First-principles data

r2SCAN meta-GGA predicts that the C interstitial complexed with Al at a substitutional site (C$_{i}$–Al$_{Si}$) in diamond cubic Si (charge 0, C2v symmetry, local vibrational mode: the highest of 3) has a harmonic wavenumber of 954 cm-1, a harmonic wavenumber (64-site cell, one k-point) of 968 cm-1 and a harmonic wavenumber (¹³C in place of ¹²C at the defect's C) of 923 cm-1. rev-vdW-DF2 predicts that the band of the twist of CH2 bonded to C and N (mixed with the rock of CH3 bonded to C; 3 modes per cell) at the reacting site after the step O-H* + Hf(NEtMe)4 → O-Hf(NEtMe)3* + HNEtMe on SiO$_{2}$ (amorphous, surface OH: 4.1 nm⁻²) (simulation cell of 1.5 nm²) (remark: such values missed their lab check in r2SCAN+rVV10; one small patch, and a learned potential made the glass; the product may have lower forms) has a harmonic wavenumber (intensity-weighted mean) of 1282 cm-1.